First-principles data

Within DFT (PBEsol), the (100) face of orthorhombic Co2 Ni1 Si6 [Immm] (5.7 Å thick film) is found to have an average DOS within approximately ±0.2 eV of the Fermi level of 0.472 states/eV per atom.

Within r2SCAN+D3(BJ)-ATM, a 2D form of orthorhombic ordered W0.5Mo0.5Se2 [Pmmn] (1 monolayer) is found to have a valence band maximum below the vacuum level of 5.43 eV.

A Zn substitutional on Pt (ZnPt) in orthorhombic Pd1 Pt1 Si2 [Pmc21] (doped with 12.5% zinc) was studied in DFT (r2SCAN), where its unit-cell parameter a equals 3.537 Å, its length of lattice vector b equals 6.049 Å, its unit-cell parameter c equals 5.592 Å, its average distance from the dopant site to its 10 nearest neighbors equals 2.664 Å and its relative change in volume per atom equals 0.013 %.

Within DFT (PBEsol), cubic ordered Mg0.75Zn0.25O [Pm-3m] is found to have a calculated maximum bandgap in the neighbourhood of the Fermi energy of 2.214 eV and a calculated electronic gap between occupied and empty levels of 2.214 eV.